DFT results

Calculations on ScCuSeS (C2/m, #12) with r2SCAN yield a highest polar longitudinal optical phonon frequency of 342 cm-1.
Calculations on Sr2H3I (P-3m1, #164) with r2SCAN yield a highest polar longitudinal optical phonon frequency of 1024 cm-1.
Calculations on Ca3SbP (Pnma) with r²SCAN and r²SCAN+rVV10 yield a highest polar longitudinal optical phonon frequency of 345 cm-1.
With r²SCAN+rVV10 and HSE06, we obtain for C3H10Mn2N2Se2 (Cmc2_1, #36) a highest polar longitudinal optical phonon frequency of 3378 cm-1.
Calculations on Sr2BaS3 (P-3m1, #164) with r²SCAN and r²SCAN+rVV10 yield a highest polar longitudinal optical phonon frequency of 281 cm-1.
Calculations on YBiOS2 (P4/nmm) with r²SCAN and r²SCAN+rVV10 yield a highest polar longitudinal optical phonon frequency of 576 cm-1.
With r2SCAN, we obtain for ScIn(BO3)2 (R-3) a highest polar longitudinal optical phonon frequency of 1386 cm-1.
With r²SCAN and r²SCAN+rVV10, we obtain for lead(II) ferrocyanide (P-3, #147) a highest polar longitudinal optical phonon frequency of 2112 cm-1.
With r²SCAN and HSE06, we obtain for CrSrSeO6 (C2, #5) a highest polar longitudinal optical phonon frequency of 769 cm-1.
Calculations on BaH2TeO2F4 (Pmn2_1, #31) with r2SCAN yield a highest polar longitudinal optical phonon frequency of 3545 cm-1.
Calculations on CsHSO4 (P21/c) with r2SCAN yield a highest polar longitudinal optical phonon frequency of 3038 cm-1.
With r2SCAN, we obtain for Ho2O2Se (P-3m1) a highest polar longitudinal optical phonon frequency of 564 cm-1.